Computed values

YbLa2O4I (P4/mmm, #123)
functional: HSE
remark: 4f levels left out
calculated minimum vertical band gap: 3.929 eV

Mn5Ge3 (I4/mcm)
functional: SevenNet-l3i5 (machine-learned potential)
wavenumber of the lowest-lying optical phonon at the Brillouin zone centre (negative if imaginary): 60.71 cm⁻¹

SnWO5 (C2, #5), +3% axial strain along [010] at fixed cross-section
functional: optPBE-vdW
m_e*: 1.45 m_e

MgCdS2 (P-3m1, #164)
functional: r2SCAN-L
cell volume per atom: 19.1 Å3/atom

Ca4P2BrCl (I-4)
functional: MACE-MPA-0 (machine-learned potential)
wavenumber of the lowest-lying optical phonon at the Brillouin zone centre (negative if imaginary): 54.70 cm⁻¹

Mg3SnSi2O8 (C2/m, #12), +2% (100) biaxial strain, out-of-plane dimension fixed
functional: evGW0@PBEsol
calculated E_gap: 4.03 eV

FeIr7 (Fm-3m, #225)
functional: HSE
calculated E_gap: 0.00 eV

V10Ru (C2/m, #12)
functional: HSE
calculated E_gap: 0.00 eV

YGaCO (P63mc, #186)
functional: GGA-PBEsol
remark: without LO-TO splitting
ω_max(Γ): 641 cm⁻¹

HfSnSeTe3 (Pm)
functional: GGA-PBEsol
remark: doubtful: it includes the strain energy of another functional's geometry
formation energy from the elements: -0.52 eV per atom

CdZn3S3Se (Cm)
functional: evGW0@r2SCAN
calculated minimum vertical band gap: 2.978 eV

HfSTe (R-3m, #166), P = 6 GPa
functional: SCAN+rVV10
average DOS within approximately ±0.2 eV of the Fermi level: 0.231 states/eV per atom

Ba2UCdO6 (Fm-3m, #225)
functional: PBEsol+U
remark: doubtful
m_e*: 1.77 m_e

Cd2HfTiO6 (R3), +1.5% uniaxial strain along [0001]
functional: GGA-PBEsol
cell volume per atom: 12.5 Å3/atom

Mn3Zn11 (Immm)
functional: optPBE-vdW
magnetic moment: 0.57 μB/atom

YTi2Co2 (I4/mmm, #139)
functional: GGA-PBEsol
lattice parameter along the a axis: 4.085 Å
unit-cell parameter c: 9.751 Å
theoretical density: 6.175 g cm⁻³
average distance from each atom to its closest neighbor: 2.494 Å